## CrIn2MnO6 [P1, #1]
r2SCAN+U results
modulus of elasticity in shear: 77.6 GPa
modulus of elasticity: 204 GPa
Poisson's ratio ν: 0.31
ρ: 6.41 g/cc
inverse volume compressibility: 174 GPa
universal elastic anisotropy index: 0.22

## Y2Rh3CuGe4 [P-4m2]
DFT (r2SCAN) results
orbital-resolved DOS at E_F for Y 4d (eV⁻¹ per Y atom): 0.72
orbital-resolved DOS at E_F for Rh 4d (eV⁻¹ per Rh atom): 0.60
orbital-resolved DOS at E_F for Cu 3d (eV⁻¹ per Cu atom): 0.17
orbital-resolved DOS at E_F for Ge 4s (eV⁻¹ per Ge atom): 0.035
orbital-resolved DOS at E_F for Ge 4p (eV⁻¹ per Ge atom): 0.39

## Sr2LaNi9 [R-3m]
DFT (r2SCAN) results
intraband plasma frequency: 2.63 eV
√⟨v_F²⟩: 2.57 ×10⁵ m/s
product of electrical resistivity ρ and carrier mean free path λ: 19.9 ×10⁻¹⁶ Ω m²
ω_p,min: 2.35 eV
max. plasma freq.: 2.76 eV
electrical resistivity times electron mean free path (ρ·λ) for transport along the best axis: 18.3 ×10⁻¹⁶ Ω m²

## LaFeGe3 [Cmmm]
DFT (r2SCAN) results
V_zz at the La nucleus: -1.61 ×10²¹ V/m²
EFG asymmetry parameter η at the La site: 0.01
unsigned quadrupole coupling constant (QCC) of La: 8.03 MHz
highest ν_NQR(La): 1.72 MHz
V_zz at the Fe nucleus: -1.34 ×10²¹ V/m²
EFG asymmetry parameter η at the Fe site: 0.61

## C8H7Cl2NO [P2_1/c, #14]
r2SCAN+rVV10 results
E_above_hull: 263 meV per atom
cohesive energy per atom: 4.86 eV per atom
ρ: 1.67 g/cc

## U2Li3NaSe6 [C2/m, #12]
hybrid DFT (HSE06) results
calculated energy band gap: 1.86 eV

## Mg3Pd6Al [P21/m]
DFT (r2SCAN) results
number of 4d electrons per palladium atom in filled states: 9.5
DOS-weighted average of E − E_F over occupied Pd 4d states: -3.12 eV
number of 3p electrons per aluminum atom in filled states: 2.2
DOS-weighted average of E − E_F over occupied Al 3p states: -3.83 eV

## Ga4RhNi3 [I4/mmm, #139]
DFT (r2SCAN) results
mean net atomic charge of Ni from Bader analysis: -0.31 e
mean net atomic charge of Rh from Bader analysis: -0.79 e
mean net atomic charge of Ga from Bader analysis: 0.43 e

## BiCu3O8Se2Cl francisite
r2SCAN+rVV10 results
elastic constant C44: 27.3 GPa
elastic constant C55: 24.4 GPa
elastic constant C66: 28.4 GPa

## CrTa2O5N [Pmn21]
r2SCAN+U results
E_above_hull: 41 meV per atom
ρ: 8.35 g/cc
formation enthalpy with spin-orbit coupling: -2.615 eV per atom

## Au2Sb3 [R-3m]
DFT (r2SCAN) results
Fermi-level density of states g(E_F) in the presence of SOC: 0.45 per eV per atom

## OsCs2Cl2F4 [Fmmm, #69]
r2SCAN+rVV10 results
splitting between the top valence band and the next same-spin band: 0.55 eV